Simulation summary

When Li2Sr2Mg2SiTe3 (P-3m1) is calculated with DD-r2SCANH with spin-orbit coupling, the calculated band-gap energy is 1.4 eV.
When AsP2Rh5 (No. 139) is calculated with DFT-r2SCAN, the volume per atom is 16 Å3/atom.
Experimentally, MgSe (phase not stated) has a formation enthalpy of -65.2 kcal/mol, or -1.41 eV/atom (298 K). When zincblende MgSe (No. 216) is calculated with DFT-r2SCAN, the formation energy per atom is -1.5 eV/atom.
When the (210) surface of Cu2V2O7 (Fdd2) is calculated with DFT-r2SCAN (remark: may be polar), the E_surf is 0.6 J/m^2.
We ran DFT-r2SCAN on GeMg11S4Se8 (No. 166) and found that its magnetic moment per atom is 0.0 μB per atom.
When F15Ga15O17Pd (No. 3) is calculated with r2SCAN+rVV10, the volume per atom is 11 Å3/atom.
When BiCd2Br2 (P21/c) is calculated with DFT-HSE06, the calculated min. direct gap is 0.90 eV and the bandgap calculated with spin–orbit coupling (SOC) is 0.65 eV.
When As4SbSc4Y (No. 87) is calculated with DFT-PBEsol, the calculated band-gap energy is 0.0 eV.